{"compound": "NiSnF6·6H2O", "space_group": "R-3", "method": "r2SCAN+U+rVV10 shifted to the HSE06 gap", "n(0)": 1.42, "ion-clamped dielectric constant": 2.01, "n at 589 nm": 1.43, "birefringence in the long-wavelength limit": 0.019, "birefringence at a wavelength of 589 nm": 0.019, "Abbe coefficient": 76}
{"compound": "SnAgAsSe3", "space_group": "P2_1/m", "method": "r2SCAN+rVV10 shifted to the HSE06 gap", "n(0)": 4.27, "ion-clamped dielectric constant": 18.3, "n at 589 nm": 5.25, "birefringence in the long-wavelength limit": 1.065, "birefringence at a wavelength of 589 nm": 1.651, "E_onset (direct absorption, α = 1/μm) [eV]": 1.03}
{"compound": "Tl2CeBiS4", "space_group": "P2/m", "method": "r2SCAN+rVV10 shifted to the HSE06 gap", "n(0)": 2.78, "ion-clamped dielectric constant": 7.72, "n at 589 nm": 2.88, "birefringence in the long-wavelength limit": 0.066, "birefringence at a wavelength of 589 nm": 0.040, "E_onset (direct absorption, α = 1/μm) [eV]": 1.73}
{"compound": "TlIO2Cl2", "space_group": "Cmcm", "method": "r2SCAN+rVV10 shifted to the HSE06 gap", "n(0)": 2.21, "ion-clamped dielectric constant": 4.87, "n at 589 nm": 2.42, "birefringence in the long-wavelength limit": 0.735, "birefringence at a wavelength of 589 nm": 1.017, "E_onset (direct absorption, α = 1/μm) [eV]": 2.64}
{"compound": "Rh4MgCu2S8", "space_group": "R-3m", "method": "r2SCAN shifted to the HSE06 gap", "n(0)": 3.60, "ion-clamped dielectric constant": 12.9, "n at 589 nm": 4.36, "birefringence in the long-wavelength limit": 0.079, "birefringence at a wavelength of 589 nm": 0.564, "E_onset (direct absorption, α = 1/μm) [eV]": 1.34}
{"compound": "PdH2S4O14", "space_group": "P2_1/c", "method": "r2SCAN+rVV10 shifted to the HSE06 gap", "n(0)": 1.67, "ion-clamped dielectric constant": 2.77, "n at 589 nm": 1.69, "birefringence in the long-wavelength limit": 0.030, "birefringence at a wavelength of 589 nm": 0.029, "Abbe coefficient": 41}
{"compound": "BaNb2O11P2", "space_group": "R-3c", "method": "r2SCAN shifted to the HSE06 gap", "n(0)": 1.91, "ion-clamped dielectric constant": 3.67, "n at 589 nm": 1.96, "birefringence in the long-wavelength limit": 0.004, "birefringence at a wavelength of 589 nm": 0.009, "Abbe coefficient": 25}
{"compound": "C12H11CdN5O6", "space_group": "P-1", "method": "r2SCAN+rVV10 shifted to the HSE06 gap", "n(0)": 1.72, "ion-clamped dielectric constant": 2.97, "n at 589 nm": 1.76, "birefringence in the long-wavelength limit": 0.244, "birefringence at a wavelength of 589 nm": 0.272, "Abbe coefficient": 30}
{"compound": "U2NaCsO7", "space_group": "P4/mmm", "method": "r2SCAN shifted to the HSE06 gap", "n(0)": 1.98, "ion-clamped dielectric constant": 3.91, "n at 589 nm": 2.04, "birefringence in the long-wavelength limit": 0.001, "birefringence at a wavelength of 589 nm": 0.015, "Abbe coefficient": 22}
{"compound": "C12H12B2N4", "space_group": "P21/c", "method": "r2SCAN+rVV10 shifted to the HSE06 gap", "n(0)": 1.89, "ion-clamped dielectric constant": 3.59, "n at 589 nm": 1.98, "birefringence in the long-wavelength limit": 0.533, "birefringence at a wavelength of 589 nm": 0.649, "Abbe coefficient": 14}
{"compound": "UPaSrS6", "space_group": "P-31c", "method": "r2SCAN+rVV10 shifted to the HSE06 gap", "n(0)": 2.37, "ion-clamped dielectric constant": 5.60, "n at 589 nm": 2.53, "birefringence in the long-wavelength limit": 0.212, "birefringence at a wavelength of 589 nm": 0.277, "E_onset (direct absorption, α = 1/μm) [eV]": 3.00}
{"compound": "LiClF", "space_group": "P-1", "method": "r2SCAN+rVV10 shifted to the HSE06 gap", "n(0)": 1.59, "ion-clamped dielectric constant": 2.52, "n at 589 nm": 1.61, "birefringence in the long-wavelength limit": 0.399, "birefringence at a wavelength of 589 nm": 0.434, "Abbe coefficient": 37}
{"compound": "LaAgK2Cl6", "space_group": "P2_1/c", "method": "r2SCAN+rVV10 shifted to the HSE06 gap", "n(0)": 1.71, "ion-clamped dielectric constant": 2.94, "n at 589 nm": 1.74, "birefringence in the long-wavelength limit": 0.011, "birefringence at a wavelength of 589 nm": 0.012, "Abbe coefficient": 40}
{"compound": "Mn2Fe3SbP6O24", "space_group": "R3", "method": "r2SCAN+U shifted to the HSE06 gap", "n(0)": 1.74, "ion-clamped dielectric constant": 3.04, "n at 589 nm": 1.78, "birefringence in the long-wavelength limit": 0.022, "birefringence at a wavelength of 589 nm": 0.021, "Abbe coefficient": 24}
{"compound": "Rb2GeBr2F4", "space_group": "I4/mmm", "method": "r2SCAN+rVV10 shifted to the HSE06 gap", "n(0)": 1.56, "ion-clamped dielectric constant": 2.43, "n at 589 nm": 1.58, "birefringence in the long-wavelength limit": 0.101, "birefringence at a wavelength of 589 nm": 0.113, "Abbe coefficient": 47}
{"compound": "AgCs6Cl5", "space_group": "C2/m", "method": "r2SCAN+rVV10 shifted to the HSE06 gap", "n(0)": 1.72, "ion-clamped dielectric constant": 2.96, "n at 589 nm": 1.81, "birefringence in the long-wavelength limit": 0.003, "birefringence at a wavelength of 589 nm": 0.006, "Abbe coefficient": 8.1}
{"compound": "ScAuCaTe3", "space_group": "Cmcm", "method": "r2SCAN+rVV10 shifted to the HSE06 gap", "n(0)": 3.36, "ion-clamped dielectric constant": 11.3, "n at 589 nm": 4.31, "birefringence in the long-wavelength limit": 0.158, "birefringence at a wavelength of 589 nm": 1.144, "E_onset (direct absorption, α = 1/μm) [eV]": 1.01}
{"compound": "HgLiSCl", "space_group": "R3m", "method": "r2SCAN+rVV10 shifted to the HSE06 gap", "n(0)": 2.29, "ion-clamped dielectric constant": 5.23, "n at 589 nm": 2.37, "birefringence in the long-wavelength limit": 0.543, "birefringence at a wavelength of 589 nm": 0.603, "E_onset (direct absorption, α = 1/μm) [eV]": 1.46}
{"compound": "PHSF2", "space_group": "P21/c", "method": "r2SCAN+rVV10 shifted to the HSE06 gap", "n(0)": 1.71, "ion-clamped dielectric constant": 2.93, "n at 589 nm": 1.74, "birefringence in the long-wavelength limit": 0.206, "birefringence at a wavelength of 589 nm": 0.226, "Abbe coefficient": 33}
{"compound": "C12H20BPSi", "space_group": "P21", "method": "r2SCAN+rVV10 shifted to the HSE06 gap", "n(0)": 1.73, "ion-clamped dielectric constant": 2.99, "n at 589 nm": 1.76, "birefringence in the long-wavelength limit": 0.167, "birefringence at a wavelength of 589 nm": 0.187, "Abbe coefficient": 34}
{"compound": "RbHTe", "space_group": "Amm2", "method": "r2SCAN+rVV10 shifted to the HSE06 gap", "n(0)": 2.16, "ion-clamped dielectric constant": 4.67, "n at 589 nm": 2.43, "birefringence in the long-wavelength limit": 0.785, "birefringence at a wavelength of 589 nm": 1.272, "E_onset (direct absorption, α = 1/μm) [eV]": 2.91}
{"compound": "RhYH6", "space_group": "R-3m", "method": "r2SCAN shifted to the HSE06 gap", "n(0)": 2.64, "ion-clamped dielectric constant": 6.97, "n at 589 nm": 2.86, "birefringence in the long-wavelength limit": 0.119, "birefringence at a wavelength of 589 nm": 0.172, "E_onset (direct absorption, α = 1/μm) [eV]": 2.96}
{"compound": "Rb6HgSe4", "space_group": "P63mc", "method": "r2SCAN+rVV10 shifted to the HSE06 gap", "n(0)": 2.04, "ion-clamped dielectric constant": 4.17, "n at 589 nm": 2.26, "birefringence in the long-wavelength limit": 0.013, "birefringence at a wavelength of 589 nm": 0.020, "E_onset (direct absorption, α = 1/μm) [eV]": 2.26}
{"compound": "FeCa2AsO6", "space_group": "P4mm", "method": "r2SCAN+U shifted to the HSE06 gap", "n(0)": 1.93, "ion-clamped dielectric constant": 3.74, "n at 589 nm": 1.98, "birefringence in the long-wavelength limit": 0.007, "birefringence at a wavelength of 589 nm": 0.009, "Abbe coefficient": 27}